Relaxed structures from a DFT study of a Ge dangling bond (backed by three Ge) near the interface of SiO2 on Ge(001)

They can include metastable forms and reference structures, such as a clean host or a free molecule. Learned potentials proposed many of the starting structures, and made any amorphous part.

A reaction's end (ClGe96H4O71Si30, net moment 1 μB), relaxed in r2SCAN:
202
Lattice="11.3532 0 0 0 11.3532 0 -0.0758 -0.4005 28.642" pbc="T T T"
O 11.343 5.704 0.362
O 5.653 11.226 0.364
Ge 9.826 10.119 0.634
Ge 6.943 6.865 0.806
Ge 10.276 4.384 0.874
Ge 3.648 3.695 1.043
Ge 4.517 10.054 1.04
Ge 6.7 1.121 1.063
Ge 2.006 1.85 1.093
Ge 1.141 6.797 1.15
Ge 11.171 8.583 2.149
Ge 8.432 5.459 2.158
Ge 0.057 2.743 2.285
Ge 5.658 8.342 2.308
Ge 8.443 11.275 2.277
Ge 5.459 2.733 2.368
Ge 2.711 5.467 2.429
Ge 2.861 11.297 2.362
Ge 9.818 7.023 3.576
Ge 1.333 9.844 3.637
Ge 9.903 1.333 3.654
Ge 7.027 4.112 3.661
Ge 4.195 6.944 3.703
Ge 7.097 9.777 3.718
Ge 4.222 1.272 3.879
Ge 1.322 4.114 3.877
Ge 8.46 2.719 5.088
Ge 5.641 5.547 5.11
Ge 11.223 5.622 5.104
Ge 2.748 8.399 5.065
Ge 8.481 8.363 5.131
Ge 11.302 11.253 5.095
Ge 2.774 2.695 5.239
Ge 5.671 11.183 5.175
Ge 7.078 1.29 6.549
Ge 9.837 4.174 6.522
Ge 1.34 6.997 6.525
Ge 7.035 6.968 6.54
Ge 4.172 9.784 6.527
Ge 9.899 9.81 6.525
Ge 1.331 1.282 6.585
Ge 4.227 4.143 6.565
Ge 11.271 2.752 7.935
Ge 2.777 5.569 7.936
Ge 5.599 8.375 7.934
Ge 5.641 2.708 7.966
Ge 8.436 5.559 7.972
Ge 11.302 8.409 7.972
Ge 2.765 11.209 7.96
Ge 8.481 11.22 7.952
Ge 9.881 1.317 9.349
Ge 7.016 9.805 9.34
Ge 4.197 1.277 9.361
Ge 1.36 4.147 9.36
Ge 7.045 4.132 9.398
Ge 4.198 6.969 9.367
Ge 9.866 6.979 9.384
Ge 1.354 9.822 9.407
Ge 5.611 -0.144 10.779
Ge 11.283 -0.069 10.79
Ge 2.777 2.702 10.767
Ge 8.469 2.694 10.787
Ge 5.608 5.547 10.791
Ge 11.301 5.557 10.791
Ge 2.799 8.398 10.776
Ge 8.426 8.413 10.777
Ge 1.359 1.318 12.235
Ge 7.047 1.259 12.187
Ge 4.213 4.09 12.188
Ge 9.907 4.088 12.199
Ge 1.383 7 12.177
Ge 7.014 6.988 12.205
Ge 4.198 9.802 12.227
Ge 9.813 9.891 12.173
Ge 8.457 5.524 13.532
Ge 11.299 8.508 13.492
Ge 2.758 -0.138 13.636
Ge 5.656 2.661 13.598
Ge 2.795 5.529 13.555
Ge 8.397 -0.116 13.702
Ge 11.301 2.7 13.706
Ge 5.585 8.381 13.675
Ge 9.927 6.991 14.794
Ge 4.191 1.27 15.024
Ge 7.072 4.111 14.975
Ge 4.108 6.981 15.049
Ge 9.825 1.303 15.15
Ge 1.351 4.23 15.06
Ge 1.324 9.845 15.077
Ge 6.971 9.78 15.155
Ge 0.396 6.21 16.182
Ge 3.046 2.988 16.283
Ge 5.463 5.335 16.305
Ge 2.228 7.933 16.32
Ge 8.715 8.455 16.264
Ge 8.781 3.109 16.404
Ge 5.538 -0.103 16.544
Ge 10.985 10.957 16.511
H 9.868 4.171 16.562
O 9.968 9.55 16.824
O 4.316 4.089 16.858
O 6.667 0.965 17.397
O 6.451 5.737 17.744
O 2.416 2.287 17.804
O 10.913 6.046 17.752
O 8.345 7.617 17.773
O 4.599 10.478 17.881
O 8.38 2.749 18.104
O 5.836 8.217 18.142
O 11.222 0.026 18.233
Cl 3.353 6.374 18.411
Si 6.983 7.097 18.445
Si 7.08 1.944 18.621
O 1.192 4.39 18.798
O 5.897 2.954 19.013
H 3.592 7.497 19.037
Si 5.21 9.446 18.97
Si 2.177 3.165 19.135
Si 0.12 5.536 19.174
O 8.914 10.501 19.377
Si 10.52 10.712 19.539
O 3.546 3.773 19.71
O 11.096 9.233 19.845
O 6.332 10.093 19.896
O 7.374 1.133 19.984
O 0.77 6.806 19.953
O 4.069 8.806 19.954
O 10.303 4.891 20.068
O 7.259 6.984 20.056
Si 5.071 3.691 20.162
Si 7.646 10.929 20.274
O 1.574 2.3 20.362
O 5.555 5.192 20.439
O 10.794 0.319 20.816
Si 0.48 8.167 20.772
Si 6.845 5.839 21.14
O 9.554 2.606 21.233
Si 9.537 4.221 21.311
O 8.013 4.737 21.28
O 1.861 8.86 21.291
Si 3.397 8.392 21.392
O 3.378 6.771 21.529
O 5.165 2.975 21.615
O 1.679 4.504 21.815
O 7.898 10.67 21.838
Si 10.436 1.431 21.93
Si 1.621 2.854 21.89
O 11.025 7.729 22.111
Si 2.641 5.662 22.476
O 0.367 2.147 22.599
O 6.441 6.358 22.634
O 4.197 9.122 22.582
O 2.904 2.395 22.743
O 10.289 4.631 22.695
Si 4.257 3.26 22.928
Si 8.192 0.082 23.23
O 9.677 0.697 23.159
O 3.841 4.815 23.172
O 7.175 1.319 23.444
O 1.708 6.544 23.462
O 4.863 0.155 23.592
Si 0.327 7.407 23.564
Si 4.349 10.02 23.93
O 8.296 5.335 24.12
O 5.081 2.728 24.191
Si 9.885 5.153 24.165
Si 7.03 6.31 24.155
Si 5.794 1.286 24.273
O 0.62 8.832 24.251
O 10.633 6.558 24.443
O 7.961 10.375 24.424
O 7.514 7.803 24.512
O 2.896 10.175 24.598
O 5.477 9.378 24.907
Si 7.078 9.222 25.134
Si 1.625 9.493 25.311
O 10.21 4.134 25.382
O 6.11 5.73 25.379
O 6.083 1.013 25.848
O 8.291 2.449 26.068
O 0.798 10.574 26.197
O 2.207 8.315 26.256
Si 9.2 3.698 26.575
H 9.651 7.921 26.63
O 7.471 9.221 26.714
Si 6.88 2.069 26.787
Si 6.533 4.996 26.786
O 6.014 3.456 26.869
O 8.167 4.931 26.915
Si 8.654 8.489 27.564
Si 2.45 8.359 27.848
Si 0.811 10.861 27.798
O 9.954 3.254 27.924
O 1.679 0.844 28.064
O 5.941 5.789 28.076
O 7.233 1.488 28.236
O 3.953 8.827 28.187
H 3.929 3.65 28.251
O 2.096 6.917 28.446
O 10.743 -0.314 28.546
O 1.46 9.509 28.475
O 8.103 7.392 28.596

A reaction's end (ClGe96H4O71Si30, net moment 1 μB), relaxed in r2SCAN:
202
Lattice="11.3532 0 0 0 11.3532 0 -0.0758 -0.4005 28.642" pbc="T T T"
O 11.33 5.693 0.365
O 5.635 11.211 0.363
Ge 9.819 10.106 0.654
Ge 6.924 6.866 0.797
Ge 10.266 4.376 0.893
Ge 6.696 1.109 1.033
Ge 3.643 3.691 1.038
Ge 4.502 10.041 1.045
Ge 1.997 1.849 1.093
Ge 1.132 6.791 1.138
Ge 8.428 5.472 2.155
Ge 11.169 8.572 2.157
Ge 0.052 2.736 2.297
Ge 5.463 2.726 2.348
Ge 5.647 8.334 2.315
Ge 8.43 11.269 2.278
Ge 2.705 5.465 2.422
Ge 2.851 11.294 2.361
Ge 9.817 7.019 3.585
Ge 1.329 9.841 3.639
Ge 9.894 1.324 3.656
Ge 7.022 4.111 3.65
Ge 4.185 6.937 3.708
Ge 7.089 9.772 3.721
Ge 4.224 1.269 3.869
Ge 1.321 4.113 3.878
Ge 8.453 2.716 5.085
Ge 5.635 5.537 5.108
Ge 11.22 5.614 5.111
Ge 2.741 8.396 5.07
Ge 8.476 8.359 5.134
Ge 11.295 11.244 5.097
Ge 2.776 2.69 5.234
Ge 5.664 11.178 5.175
Ge 7.072 1.286 6.549
Ge 9.832 4.164 6.526
Ge 1.334 6.994 6.529
Ge 7.033 6.956 6.538
Ge 4.17 9.779 6.531
Ge 9.895 9.802 6.529
Ge 1.333 1.272 6.58
Ge 4.224 4.136 6.567
Ge 11.272 2.737 7.932
Ge 2.777 5.569 7.936
Ge 5.599 8.363 7.935
Ge 5.637 2.703 7.971
Ge 8.432 5.549 7.978
Ge 11.292 8.398 7.981
Ge 2.764 11.204 7.966
Ge 8.475 11.213 7.952
Ge 9.877 1.306 9.348
Ge 1.361 4.141 9.348
Ge 7.018 9.788 9.341
Ge 4.197 1.274 9.37
Ge 7.038 4.126 9.407
Ge 4.203 6.959 9.377
Ge 9.858 6.965 9.398
Ge 1.356 9.807 9.406
Ge 11.28 -0.088 10.782
Ge 2.78 2.716 10.767
Ge 8.466 2.687 10.788
Ge 5.606 5.539 10.816
Ge 11.303 5.535 10.788
Ge 2.801 8.386 10.784
Ge 8.412 8.393 10.799
Ge 5.617 11.194 10.776
Ge 7.05 1.245 12.181
Ge 1.34 1.331 12.198
Ge 4.206 4.094 12.223
Ge 9.895 4.087 12.201
Ge 1.391 6.967 12.174
Ge 4.186 9.814 12.226
Ge 9.822 9.869 12.175
Ge 6.994 6.98 12.257
Ge -0.024 8.479 13.485
Ge 2.734 -0.114 13.6
Ge 5.652 2.628 13.606
Ge 2.78 5.522 13.611
Ge 8.469 5.512 13.574
Ge 8.417 -0.127 13.694
Ge 11.271 2.666 13.69
Ge 5.559 8.411 13.717
Ge 9.956 7.002 14.823
Ge 4.18 1.238 15.027
Ge 7.132 4.013 14.982
Ge 1.395 9.782 15.018
Ge 1.312 4.157 15.06
Ge 4.152 6.934 15.117
Ge 9.866 1.233 15.166
Ge 7 9.795 15.151
Ge 3.048 2.973 16.289
Ge 5.543 5.266 16.291
Ge 0.32 6.07 16.259
Ge 8.717 8.468 16.282
Ge 5.565 -0.102 16.536
Ge 8.816 3.02 16.455
Ge 11.082 10.87 16.501
H 9.904 4.078 16.601
O 4.239 4.18 16.82
Ge 2.475 7.119 16.919
O 9.976 9.545 16.865
O 6.617 1.119 17.271
O 2.448 2.334 17.842
O 6.488 5.656 17.759
O 10.725 5.936 17.774
O 8.235 7.687 17.778
Cl 2.115 9.031 17.883
O 4.745 10.499 17.928
H 3.036 6.303 18.086
O 0.031 -0.01 18.197
O 8.366 2.729 18.157
O 5.641 8.023 18.179
Si 6.927 7.052 18.463
Si 6.998 1.976 18.594
O 1.128 4.413 18.787
O 5.85 3.035 18.968
Si 5.259 9.376 18.981
Si 2.204 3.27 19.136
Si 0.033 5.527 19.193
O 9.02 10.784 19.279
Si 10.618 10.784 19.52
O 3.534 4.053 19.581
O 6.613 9.864 19.684
O 7.142 1.074 19.921
O 0.723 6.837 19.855
O 10.995 9.263 19.92
Si 5.02 3.788 20.108
O 7.309 6.948 20.056
O 4.207 8.988 20.122
O 10.284 4.885 20.158
Si 7.691 10.933 20.169
O 1.729 2.382 20.401
O 5.565 5.239 20.487
Si 0.48 8.178 20.738
O 10.95 0.398 20.776
Si 6.868 5.855 21.179
O 1.863 8.877 21.218
O 9.521 2.576 21.255
Si 9.511 4.191 21.381
O 7.991 4.711 21.356
Si 3.404 8.428 21.391
O 5.007 2.972 21.508
O 3.377 6.799 21.469
O 7.95 10.674 21.734
O 1.702 4.563 21.841
Si 10.479 1.435 21.914
Si 1.651 2.916 21.934
O 11.089 7.678 22.097
Si 2.693 5.714 22.471
O 0.371 2.208 22.585
O 6.478 6.4 22.667
O 4.083 9.074 22.712
O 10.273 4.587 22.759
O 2.875 2.467 22.875
Si 4.261 3.297 22.911
Si 8.225 0.056 23.145
O 9.728 0.637 23.109
O 3.905 4.867 23.149
O 7.214 1.299 23.351
O 4.868 0.168 23.54
O 1.794 6.595 23.491
Si 0.393 7.423 23.559
Si 4.317 10.062 23.971
O 5.184 2.76 24.1
Si 5.837 1.289 24.189
Si 9.915 5.179 24.213
O 8.332 5.402 24.182
Si 7.035 6.333 24.2
O 0.66 8.873 24.213
O 7.959 10.358 24.337
O 10.71 6.565 24.448
O 7.472 7.824 24.599
O 2.893 10.295 24.688
O 5.465 9.453 24.951
Si 7.066 9.28 25.144
Si 1.617 9.54 25.318
O 10.227 4.176 25.446
O 6.107 5.708 25.397
O 6.118 1.012 25.766
O 8.304 2.459 26.054
O 2.198 8.345 26.247
O 0.736 10.57 26.215
Si 9.197 3.701 26.604
H 9.629 7.949 26.625
Si 6.887 2.05 26.746
O 7.507 9.349 26.71
Si 6.517 4.969 26.803
O 6.005 3.425 26.858
O 8.148 4.914 26.96
Si 8.635 8.53 27.554
Si 2.432 8.36 27.839
Si 0.787 10.861 27.812
O 9.93 3.228 27.956
O 1.659 0.846 28.066
O 5.91 5.739 28.103
O 7.224 1.436 28.187
H 3.914 3.643 28.244
O 3.939 8.802 28.201
O 2.057 6.914 28.416
O 8.017 7.422 28.532
O 1.452 9.513 28.481
O 10.735 -0.315 28.588

A reaction's end (ClGe96H4O71Si30, net moment 1 μB), relaxed in r2SCAN:
202
Lattice="11.3532 0 0 0 11.3532 0 -0.0758 -0.4005 28.642" pbc="T T T"
O 11.35 5.701 0.357
O 5.653 11.224 0.366
Ge 9.824 10.119 0.629
Ge 6.944 6.867 0.798
Ge 10.282 4.386 0.877
Ge 6.711 1.119 1.044
Ge 3.653 3.703 1.032
Ge 4.519 10.051 1.039
Ge 2.011 1.855 1.086
Ge 1.146 6.8 1.139
Ge 11.177 8.588 2.142
Ge 8.446 5.478 2.154
Ge 0.067 2.749 2.288
Ge 5.474 2.742 2.346
Ge 5.666 8.345 2.308
Ge 8.45 11.281 2.275
Ge 2.719 5.475 2.423
Ge 2.867 11.304 2.357
Ge 7.036 4.125 3.648
Ge 9.83 7.034 3.576
Ge 1.34 9.853 3.63
Ge 9.91 1.34 3.651
Ge 4.2 6.952 3.702
Ge 7.105 9.784 3.715
Ge 4.236 1.284 3.864
Ge 1.333 4.125 3.875
Ge 8.469 2.733 5.082
Ge 5.651 5.555 5.105
Ge 11.235 5.633 5.105
Ge 2.757 8.414 5.065
Ge 8.491 8.374 5.13
Ge 11.312 11.262 5.092
Ge 2.79 2.705 5.232
Ge 5.68 11.196 5.17
Ge 7.087 1.305 6.543
Ge 9.846 4.186 6.519
Ge 1.352 7.012 6.524
Ge 7.045 6.977 6.536
Ge 4.183 9.802 6.526
Ge 9.911 9.821 6.521
Ge 1.345 1.292 6.578
Ge 4.241 4.153 6.56
Ge 11.284 2.761 7.931
Ge 2.792 5.583 7.93
Ge 5.611 8.388 7.933
Ge 8.492 11.234 7.946
Ge 5.657 2.724 7.97
Ge 8.447 5.571 7.974
Ge 11.314 8.426 7.975
Ge 2.781 11.231 7.967
Ge 9.887 1.331 9.343
Ge 1.377 4.159 9.347
Ge 7.029 9.822 9.335
Ge 4.212 1.305 9.373
Ge 7.059 4.146 9.405
Ge 4.211 6.979 9.365
Ge 9.878 6.992 9.382
Ge 1.37 9.841 9.408
Ge 5.633 -0.124 10.782
Ge 11.294 -0.047 10.792
Ge 2.794 2.74 10.784
Ge 8.487 2.707 10.8
Ge 5.62 5.563 10.805
Ge 11.32 5.564 10.779
Ge 2.813 8.408 10.777
Ge 8.437 8.427 10.778
Ge 7.054 1.286 12.201
Ge 1.364 1.353 12.227
Ge 4.227 4.128 12.224
Ge 9.936 4.104 12.199
Ge 1.387 7.008 12.167
Ge 7.03 7.003 12.215
Ge 4.213 9.821 12.213
Ge 9.821 9.911 12.164
Ge 8.482 5.528 13.537
Ge 11.306 8.514 13.484
Ge 2.739 -0.143 13.607
Ge 5.652 2.669 13.637
Ge 2.812 5.592 13.6
Ge 8.425 -0.098 13.713
Ge -0.02 2.737 13.738
Ge 5.608 8.418 13.685
Ge 9.927 7.017 14.798
Ge 4.15 1.254 15.013
Ge 7.096 4.129 14.976
Ge 1.404 9.749 15.031
Ge 1.375 4.289 15.105
Ge 4.143 7.036 15.106
Ge 9.872 1.297 15.154
Ge 6.988 9.819 15.165
Ge 0.356 6.236 16.242
Ge 3.056 2.987 16.305
Ge 8.703 8.462 16.283
Ge 8.792 3.096 16.426
Ge 5.474 5.33 16.368
Ge 5.509 -0.1 16.541
Ge 11.066 10.895 16.493
H 9.891 4.142 16.601
Ge 2.299 7.766 16.641
O 4.517 3.888 16.749
O 9.994 9.533 16.806
O 6.592 1.01 17.391
H 2.188 8.853 17.712
O 2.424 2.304 17.827
O 6.494 5.674 17.793
O 10.856 5.985 17.779
O 8.332 7.621 17.786
O 4.587 10.409 17.826
O 8.352 2.74 18.109
Cl 3.218 6.294 18.125
O 5.8 8.125 18.125
O -0.049 -0.022 18.205
Si 6.983 7.066 18.473
Si 7.035 1.957 18.63
O 1.051 4.276 18.901
Si 5.187 9.377 18.936
O 5.887 2.986 19.058
Si 2.18 3.169 19.17
Si 0.06 5.503 19.216
O 8.95 10.557 19.308
Si 10.555 10.706 19.51
O 3.532 3.905 19.626
O 11.072 9.213 19.846
O 6.393 10.04 19.754
O 0.748 6.778 19.945
O 7.334 1.112 19.969
O 4.088 8.853 19.978
O 10.201 4.95 20.114
O 7.284 6.96 20.081
Si 5.023 3.739 20.165
Si 7.653 10.907 20.202
O 1.745 2.248 20.428
O 5.532 5.22 20.488
O 10.835 0.339 20.764
Si 0.475 8.146 20.762
O 9.545 2.597 21.216
Si 6.834 5.841 21.18
Si 9.491 4.209 21.347
Si 3.396 8.368 21.348
O 1.853 8.836 21.268
O 7.958 4.696 21.353
O 3.364 6.747 21.509
O 5.028 2.971 21.592
O 1.695 4.48 21.833
O 7.898 10.622 21.766
Si 10.437 1.418 21.893
Si 1.647 2.831 21.943
O 11.019 7.718 22.107
Si 2.643 5.661 22.481
O 0.353 2.138 22.58
O 4.159 9.079 22.592
O 10.264 4.598 22.725
O 6.442 6.379 22.672
O 2.865 2.41 22.905
Si 4.232 3.271 22.972
O 9.677 0.647 23.097
Si 8.189 0.037 23.157
O 3.841 4.832 23.211
O 7.181 1.281 23.375
O 1.701 6.539 23.463
O 4.857 0.146 23.561
Si 0.325 7.406 23.557
Si 4.333 10.01 23.905
Si 5.813 1.266 24.226
O 5.141 2.731 24.171
Si 9.88 5.153 24.188
O 8.29 5.33 24.162
Si 7.021 6.301 24.194
O 0.617 8.831 24.247
O 10.628 6.561 24.441
O 7.955 10.341 24.36
O 7.503 7.783 24.585
O 2.891 10.195 24.596
O 5.467 9.384 24.894
Si 7.065 9.234 25.127
Si 1.624 9.5 25.3
O 10.22 4.152 25.416
O 6.096 5.703 25.408
O 6.117 0.987 25.801
O 8.305 2.445 26.056
O 2.213 8.325 26.248
O 0.792 10.573 26.196
Si 9.202 3.691 26.589
H 9.637 7.957 26.613
O 7.474 9.296 26.705
Si 6.894 2.039 26.759
Si 6.524 4.961 26.807
O 6.014 3.416 26.874
O 8.156 4.907 26.949
Si 8.635 8.52 27.543
Si 2.454 8.363 27.838
Si 0.812 10.862 27.793
O 9.949 3.236 27.941
O 1.676 0.849 28.06
O 5.927 5.738 28.109
O 7.252 1.442 28.202
H 3.92 3.659 28.238
O 3.959 8.819 28.19
O 2.093 6.921 28.434
O 10.748 -0.317 28.549
O 8.057 7.407 28.543
O 1.47 9.515 28.473

A reaction's end (ClGe96H4O71Si30, net moment 1 μB), relaxed in r2SCAN:
202
Lattice="11.3532 0 0 0 11.3532 0 -0.0758 -0.4005 28.642" pbc="T T T"
O 11.346 5.695 0.369
O 5.651 11.213 0.371
Ge 9.828 10.118 0.628
Ge 6.935 6.859 0.797
Ge 10.276 4.377 0.878
Ge 6.702 1.115 1.05
Ge 4.512 10.043 1.045
Ge 2.008 1.849 1.111
Ge 3.651 3.693 1.055
Ge 1.142 6.794 1.15
Ge 8.435 5.463 2.156
Ge 11.172 8.581 2.151
Ge 0.056 2.74 2.297
Ge 5.654 8.331 2.313
Ge 8.445 11.271 2.275
Ge 5.467 2.726 2.368
Ge 2.711 5.467 2.437
Ge 2.862 11.291 2.373
Ge 9.822 7.021 3.582
Ge 1.335 9.837 3.647
Ge 9.903 1.325 3.663
Ge 7.031 4.11 3.664
Ge 4.195 6.938 3.717
Ge 7.099 9.771 3.717
Ge 4.23 1.267 3.884
Ge 1.323 4.113 3.886
Ge 8.461 2.714 5.098
Ge 5.644 5.538 5.121
Ge 11.225 5.618 5.116
Ge 2.749 8.393 5.083
Ge 8.482 8.359 5.136
Ge 11.303 11.246 5.106
Ge 2.778 2.69 5.245
Ge 5.675 11.175 5.181
Ge 9.84 4.168 6.535
Ge 1.342 6.988 6.543
Ge 7.041 6.961 6.55
Ge 4.179 9.781 6.542
Ge 9.901 9.802 6.537
Ge 1.337 1.275 6.595
Ge 7.079 1.282 6.561
Ge 4.229 4.135 6.579
Ge 11.276 2.743 7.947
Ge 5.605 8.365 7.948
Ge 5.642 2.699 7.982
Ge 2.778 5.558 7.957
Ge 8.441 5.553 7.988
Ge 11.303 8.401 7.989
Ge 2.772 11.206 7.977
Ge 8.483 11.211 7.966
Ge 4.202 1.271 9.389
Ge 9.883 1.31 9.36
Ge 1.365 4.128 9.384
Ge 7.046 4.125 9.412
Ge 4.202 6.962 9.383
Ge 9.874 6.967 9.407
Ge 1.362 9.814 9.421
Ge 7.026 9.789 9.36
Ge 11.287 -0.078 10.797
Ge 2.779 2.69 10.808
Ge 8.471 2.687 10.799
Ge 5.608 5.538 10.81
Ge 11.31 5.542 10.815
Ge 2.807 8.392 10.798
Ge 8.434 8.397 10.807
Ge 5.618 11.192 10.798
Ge 7.051 1.249 12.197
Ge 4.214 4.096 12.225
Ge 9.905 4.078 12.22
Ge 1.398 6.986 12.2
Ge 7.01 6.972 12.234
Ge 9.832 9.883 12.189
Ge 1.353 1.292 12.265
Ge 4.202 9.796 12.256
Ge 11.313 8.49 13.503
Ge 5.648 2.635 13.61
Ge 2.804 5.54 13.618
Ge 8.449 5.5 13.562
Ge 2.748 -0.163 13.677
Ge 8.42 -0.114 13.708
Ge 11.299 2.689 13.726
Ge 5.592 8.378 13.708
Ge 9.923 6.989 14.795
Ge 7.086 4.045 14.997
Ge 4.177 1.266 15.052
Ge 1.346 4.208 15.091
Ge 4.167 6.961 15.135
Ge 1.377 9.743 15.127
Ge 6.998 9.789 15.148
Ge 9.856 1.27 15.178
Ge 0.366 6.178 16.202
Ge 3.054 3.007 16.339
Ge 5.511 5.287 16.342
Ge 8.725 8.463 16.268
Ge 2.258 7.845 16.422
Ge 5.522 -0.14 16.522
Ge 8.781 3.049 16.453
Ge 11.04 10.911 16.511
H 9.858 4.119 16.629
O 9.982 9.544 16.848
O 4.234 4.2 16.93
O 6.56 0.995 17.393
O 10.822 6.055 17.743
O 6.541 5.649 17.759
O 8.327 7.643 17.77
O 4.573 10.341 17.777
O 2.444 2.345 17.886
O 8.331 2.694 18.138
O 5.755 8.051 18.053
O -0.021 -0.008 18.221
Si 6.987 7.058 18.433
Si 6.991 1.937 18.638
O 1.289 4.574 18.685
Si 5.194 9.317 18.887
O 5.844 2.993 19.021
Si 0.135 5.606 19.143
Si 2.185 3.322 19.152
O 8.965 10.643 19.333
H 3.005 0.295 19.374
Si 10.568 10.758 19.536
O 6.446 9.956 19.659
O 3.53 3.931 19.77
O 0.809 6.892 19.857
O 4.121 8.73 19.925
O 11.06 9.265 19.899
O 7.231 1.09 19.985
O 7.293 7.018 20.043
O 10.401 4.895 20.088
Si 5.062 3.764 20.181
Si 7.624 10.896 20.193
Cl 3.714 0.444 20.435
O 1.448 2.534 20.354
O 5.591 5.254 20.42
O 10.887 0.381 20.784
Si 0.52 8.201 20.761
Si 6.881 5.879 21.132
O 9.554 2.62 21.199
O 8.058 4.782 21.245
Si 9.568 4.235 21.298
Si 3.428 8.372 21.332
O 1.9 8.893 21.254
O 3.357 6.757 21.518
O 5.176 3.065 21.639
O 7.836 10.621 21.765
Si 10.445 1.454 21.902
Si 1.572 2.954 21.92
O 1.633 4.598 21.919
O 11.101 7.689 22.097
Si 2.655 5.715 22.544
O 0.348 2.179 22.619
O 6.475 6.372 22.634
O 4.218 9.079 22.558
O 2.881 2.469 22.717
O 10.29 4.614 22.703
Si 4.247 3.303 22.944
Si 8.155 0.057 23.143
O 9.643 0.667 23.068
O 3.849 4.854 23.232
O 7.148 1.3 23.377
O 4.845 0.137 23.563
O 1.777 6.63 23.552
Si 0.354 7.424 23.581
Si 4.344 9.99 23.891
O 8.309 5.332 24.131
Si 5.781 1.268 24.235
O 5.056 2.706 24.187
Si 9.898 5.149 24.169
Si 7.044 6.308 24.162
O 0.57 8.863 24.27
O 10.655 6.551 24.432
O 7.946 10.362 24.354
O 7.524 7.794 24.541
O 2.89 10.148 24.562
O 5.474 9.371 24.888
Si 7.076 9.231 25.112
Si 1.618 9.506 25.304
O 10.221 4.137 25.394
O 6.117 5.715 25.377
O 6.103 0.995 25.806
O 8.303 2.441 26.059
O 0.821 10.602 26.2
O 2.193 8.326 26.255
Si 9.205 3.689 26.577
H 9.638 7.92 26.626
O 7.488 9.274 26.689
Si 6.886 2.048 26.759
Si 6.534 4.975 26.782
O 6.017 3.434 26.851
O 8.166 4.916 26.924
Si 8.641 8.506 27.547
Si 2.441 8.362 27.844
Si 0.816 10.87 27.801
O 9.953 3.243 27.931
O 1.682 0.853 28.081
O 5.936 5.757 28.079
O 7.226 1.46 28.21
O 3.947 8.82 28.191
H 3.927 3.643 28.26
O 2.084 6.92 28.441
O 10.744 -0.313 28.544
O 1.459 9.516 28.479
O 8.056 7.419 28.571
